Q: What does r²SCAN give for the (001) surface plane of CoFe (Cmme) (7.9 Å film) (remark: doubtful: it includes the strain energy of another functional's geometry)?
A: The surface energy σ is 2.66 J m-2.

Q: What does SevenNet-l3i5 (machine-learned potential) give for the (112̄0) surface plane of Al₂CO (aluminium monoxycarbide) (R3m) (4.8 Å film)?
A: The surface energy σ is 1.36 J m-2.

Q: What does PET-OMat-S (machine-learned potential) give for the (100) surface plane of MnP-type zirconium monotelluride (11.1 Å film)?
A: The surface energy σ is 1.22 J m-2.

Q: What does GGA-PBE give for the (0001) surface plane of Fe₂O₃ (iron sesquioxide) (R3̄c) (6.6 Å film) (remark: doubtful: it includes the strain energy of another functional's geometry)?
A: The surface energy σ is 1.09 J m-2.
Measurements on Fe2O3 (haematite, R-3c) find a mean surface energy of 1.357 J/m² (surface free energy in vacuo).

Task: estimate the GGA-PBE result for the (112̄0) surface plane of LiPd (P6̄m2) (9.6 Å film) (remark: doubtful: it includes the strain energy of another functional's geometry).
Answer: surface energy σ 1.11 J m-2

Q: What does GGA-PBE give for the (112̄0) surface plane of millerite-type nickel(II) selenide (9.8 Å film) (remark: doubtful: it includes the strain energy of another functional's geometry)?
A: The surface energy σ is 0.46 J m-2.

Task: estimate the GGA-PBEsol result for the (11-20) surface of HfZrN2 (P-6m2) (4.8 Å film) (remark: doubtful: it includes the strain energy of another functional's geometry).
Answer: surface energy σ 2.75 J m-2

Task: estimate the GGA-PBEsol result for the (112̄0) surface plane of L11 NiCu (R3̄m) (3.7 Å film).
Answer: surface energy σ 2.33 J m-2

Task: estimate the r²SCAN result for the (110) surface of CsKS (F-43m) (8.2 Å film) (remark: doubtful: it includes the strain energy of another functional's geometry).
Answer: surface energy σ 0.21 J m-2

Q: What does GGA-PBE give for the (100) surface plane of MoGeSi (I4mm) (8.2 Å film)?
A: The surface energy σ is 2.22 J m-2.

Task: estimate the LDA result for the (0001) surface plane of alpha-quartz germanium oxide (P3₁21) (5.8 Å film) (remark: doubtful: it includes the strain energy of another functional's geometry).
Answer: surface energy σ 1.87 J m-2

Task: estimate the r²SCAN result for the (110) surface of IrCoCdSi (P4mm) (8.0 Å film) (remark: doubtful: it includes the strain energy of another functional's geometry).
Answer: surface energy σ 1.62 J m-2